Simulation summary

compound  space group  system  method  remark  result  experiment
trigonal GaBN$_2$  P3m1, #156  Pb$_{Ga}$ (site 1 of 3), site fraction 1/12  HSE06@PBE  -  calculated max. energy gap near E$_F$ 1.152 eV; calculated gap between the highest occupied and lowest unoccupied levels 1.095 eV; net magnetic moment of the simulation cell (spin only) 1 μ_B; maximum site-projected spin moment 0.156 μ_B  -
CdI2-type hafnium diselenide  -  two-dimensional crystal, 2-layer  PBE  -  electron affinity χ 5.08 eV  -
β-germanium nitride  -  -  LDA  doubtful: it includes the strain energy of another functional's geometry  E$_f$ -0.33 eV/atom  Ge3N4 (phase not stated): formation enthalpy = -61.9 kJ/mol (298 K)
orthorhombic ordered CaSn$_{0.5}$Ge$_{0.5}$  Amm2, #38  -  SevenNet-0 (machine-learned potential)  -  arithmetic mean of the Voigt and Reuss shear moduli 14.99 GPa; Young's modulus E in the Hill approximation 39.92 GPa; Poisson's ratio (Hill) 0.332  -
Sn$_3$PbO$_4$  -  two-dimensional crystal  HSE06  doubtful  IP 6.04 eV  -
BiSbSe$_2$Te  -  Pb$_{Sb}$ in a sheet, site fraction 1/7  LDA  doubtful  work function φ 5.22 eV  -
brookite TiO2  Pbca  (010) surface, 13.8 Å film  r2SCAN  doubtful: it includes the strain energy of another functional's geometry  surface energy per unit area 1.20 J/m^2  TiO2 (brookite, Pbca): mean surface energy = 1 J/m² (calorimetry)
hexagonal WSiC$_2$  P6$_3$mc, #186  -  PET-OMAD-S (machine-learned potential)  -  E$_f$ 0.29 eV/atom  -
monoclinic AlInB$_4$N$_6$  Cm, #8  -  r2SCAN  -  density of states N(E) averaged over approximately E$_F$ ± 0.4 eV 0.117 states/eV per atom  -
orthorhombic In$_5$NP$_3$As(0 1 0)  Imm2, #44  film thickness 8.2 Å  PBEsol  -  electron affinity χ 4.59 eV  -
orthorhombic CdHg$_4$Se$_4$Te(0 1 0)  Imm2, #44  film thickness 9.0 Å  PBE+D3(BJ)  doubtful: it includes the strain energy of another functional's geometry  surface energy per unit area 0.31 J/m^2  -
tetragonal ordered Hf$_{0.5}$Zr$_{0.5}$N  P4/mmm, #123  -  PET-OMat-S (machine-learned potential)  -  mean atomic volume 11.9 Å³ per atom  -
trigonal ordered Cs$_{0.5}$Rb$_{0.5}$Cl(10-10)  P-3m1, #164  film thickness 16.0 Å  PBEsol  -  electron affinity χ 1.76 eV  -
AlTaO4  I41md  (110) surface, 9.2 Å film  HSE06@PBE  -  IP 9.14 eV  -
monoclinic ordered W$_{0.5}$Mo$_{0.5}$Si$_2$(1 0 0)  C2/m, #12  film thickness 11.7 Å  RPBE  -  density of states N(E) averaged over approximately E$_F$ ± 0.2 eV 0.392 states/eV per atom  -
orthorhombic TiSi$_3$O$_8$  Immm, #71  -  MACE-MPA-0+D3(BJ) (machine-learned potential)  -  ΔH$_{mix}$ relative to TiO$_2$ (P42/mnm) and SiO$_2$ (P42/mnm) 43.10 meV/atom  -
Ti4Si3Ge  P2/m  neutral Ti vacancy (site 2 of 5), 32-atom cell  RPBE  -  density of states N(E) averaged over approximately E$_F$ ± 0.4 eV 0.664 states/eV per atom  -
tetragonal Mg$_3$F$_2$Br$_4$(1 0 0)  I4/mmm, #139  film thickness 7.7 Å  PET-MAD-S 1.6 (machine-learned potential)  -  surface energy per unit area 0.13 J/m^2  -
ZnSiO3  R32  neutral Zn vacancy, 40-atom cell, from the pure elements  MACE-MPA-0+D3(BJ) (machine-learned potential)  -  energy of formation 3.73 eV  -
SnSiO4  I41/amd  -  MACE-MPA-0+D3(BJ) (machine-learned potential)  -  highest zone-center phonon frequency of the computed cell 968.7 cm-1  -
trigonal WMoSeTe$_3$  P3m1, #156  Bi$_{Se}$, site fraction 1/4  WC  -  calculated max. energy gap near E$_F$ 0.377 eV; calculated gap between the highest occupied and lowest unoccupied levels 0.000 eV  -
Mo2Fe  -  (001) film, about 13 Å thick ({110} on the underlying cubic axes)  optB86b-vdW  -  density of states N(E) averaged over approximately E$_F$ ± 0.2 eV 0.936 states/eV per atom; spin polarization around the Fermi energy 2.62 %; maximum site-projected spin moment 2.172 μ_B  -
monoclinic In$_3$PAsSb(0 1 0)  Cm, #8  film thickness 6.5 Å  PET-MAD-S 1.6 (machine-learned potential)  -  surface energy per unit area 0.59 J/m^2  -
Co2AgCu4  C2/m  (100) surface, 15.8 Å film  PBE  -  surface energy per unit area 1.70 J/m^2  -
cubic Ba$_3$SrZr$_4$O$_{12}$  Im-3m, #229  -  rigid-ion Morse (force field)  -  mean atomic volume 14.7 Å³ per atom  -
MoO3-II  P21/m  N substituting for O (site 2 of 3), 1 in 24  r2SCAN+rVV10  -  calculated max. energy gap near E$_F$ 1.464 eV; calculated gap between the highest occupied and lowest unoccupied levels 1.464 eV  undoped MoO3 (α, orthorhombic): band gap = 3.0 eV (bulk, approximate value)
Hf2Zr2C3N  R3m  neutral C-on-N antisite, 32-atom cell  r2SCAN  -  mean radial displacement of the defect's first coordination shell (positive outward) -0.014 Å; maximum atomic displacement in the host lattice 0.021 Å  -
wolframite-type ScTaO4  P2/c  (010) surface, 5.7 Å film  r2SCAN+D3(BJ)  -  calculated E$_g$ (direct) 4.601 eV  -
orthorhombic CoTe$_2$ (cobalt ditelluride)  Pnnm, #58  (0 1 0) surface plane, film thickness 18.6 Å  PBEsol  -  surface energy per unit area 0.47 J/m^2  -
orthorhombic ordered NiGe$_{0.5}$Si$_{0.5}$(1 0 0)  Pmn2$_1$, #31  film thickness 8.4 Å  PBE  doubtful: it includes the strain energy of another functional's geometry  surface energy per unit area 1.80 J/m^2  -
hexagonal CrNbC$_2$(11-20)  P-6m2, #187  film thickness 7.3 Å  PBE  doubtful  density of states N(E) averaged over approximately E$_F$ ± 0.2 eV 0.845 states/eV per atom  -
tetragonal Zr$_2$Si (dizirconium silicide)  I4/mcm, #140  Al$_{Si}$, site fraction 1/8  PBE  doubtful: it includes the strain energy of another functional's geometry  substitution energy E$_{sub}$ 1.34 eV  -